Calculated properties

r2SCAN+D3(BJ)-ATM predicts that a substitutional lutetium impurity at the barium site in Ba2 Cd1 O6 Re1 in Fm$\bar{3}$m (substitution level 1/8) has a near-Fermi-level density of states (DOS, window half-width ≈ 0.4 eV) of 0.332 states/eV per atom, a spin polarization near E$_{F}$ of 96.65 %, a total spin magnetic moment of the cell of 5 μB and a maximum atom-resolved spin moment of 0.675 μB.

r²SCAN gives a neutral hafnium monovacancy (15-fold site) in Hf10 Pt1 Sb5 in C2 (supercell of 32 atoms) a mean radial shift ⟨Δr⟩ of the defect's first neighbours (negative if inward) of -0.001 Å and a largest atomic shift in the host crystal of 0.215 Å.

HSE gives a substitutional sulfur impurity at the phosphorus site in Fe2 Ge1 P1 Y1 in I4mm (substitution level 1/5) a substitutional energy of 0.47 eV.

SevenNet-l3i5 (machine-learned potential) gives Au2 Cr1 Pd1 in P4/mmm (remark: doubtful: it relaxed to a cell whose proportions differ from the given one's by over 8%) a B$_{0}$ of 138 GPa.

TASK predicts that the (101) surface of FeCo4 in I4/m (7.6 Å film) has a near-Fermi-level density of states (DOS, window half-width ≈ 0.2 eV) of 0.856 states/eV per atom, a spin polarization near E$_{F}$ of -67.79 % and a maximum atom-resolved spin moment of 3.212 μB.

SevenNet-l3i5 (machine-learned potential) predicts that Ge8Se5S3 in Cm (remark: doubtful: it includes the strain energy of another functional's geometry) has a ΔE$_{mix}$ vs. P3m1 GeS and P3m1 GeSe of 0.085 meV atom⁻¹.

r²SCAN predicts that a N3 Sc2 Y1(100) slab in P2$_{1}$/m (5.6 Å thin film) has an IP of 2.98 eV.

PET-OMat-S (machine-learned potential) gives As2 Ga4 P1 Sb1 in I$\bar{4}$ an enthalpy of formation of -0.28 eV per atom.

r²SCAN predicts that a neutral calcium monovacancy in Au2 Ba1 Ca1 Sb2 in P$\bar{3}$m1 (24-atom cell, chemical potentials of the pure elements) has a formation energy of 3.48 eV.

r²SCAN gives an Au4 Ti3(100) slab in I4/mmm (5.0 Å thin film) (remark: doubtful) a γ$_{surf}$ of 1.84 J m⁻².

r2SCAN+SOC gives BaZn2AsSb in P4/nmm (remark: doubtful: it includes the strain energy of another functional's geometry) an enthalpy of formation of -0.63 eV per atom.

HSE predicts that an In2 P4 Sr3(001) slab in Pnnm (4.3 Å thin film) has an IP of 4.16 eV.

r²SCAN predicts that the (11-20) surface of Al4PAs3 in P3m1 (9.9 Å film) has an IP of 5.78 eV.

GGA-PBEsol gives a neutral nitrogen monovacancy (site 5 of 8) in Al7 In1 N8 in Pm (32-atom cell, chemical potentials of the pure elements) a formation energy of 5.47 eV.

r2SCAN+SOC gives neutral calcium on the palladium site in Au8 Ca1 Pd4 in C2/m (supercell of 26 atoms) a near-Fermi-level density of states (DOS, window half-width ≈ 0.4 eV) of 0.360 states/eV per atom.

GGA-PBEsol predicts that an Ag1 Al1(110) slab in P4/mmm (10.1 Å thin film) (remark: doubtful) has a near-Fermi-level density of states (DOS, window half-width ≈ 0.2 eV) of 0.409 states/eV per atom.